Simulation summary

We ran DFT (PBE) on a two-dimensional crystal of CrTe2 (+1.6% uniaxial strain along the shortest lattice vector) and found that its N(E) within ~0.2 eV of E_F is 0.587 states/eV per atom, its spin polarisation in the vicinity of the Fermi level is 67.46 % and its maximum local spin moment is 2.699 μB.

As measured, Co2MnGa (Fm-3m) has an ordered moment of 3 μB (L21, for Mn). We ran DFT (PBE) on full-Heusler Co2MnGa and found that its N(E) within ~0.2 eV of E_F is 0.529 states/eV per atom, its Fermi velocity averaged over the Fermi surface is 2.071 10⁵ m/s, its spin polarisation in the vicinity of the Fermi level is 75.91 % and its maximum local spin moment is 2.605 μB.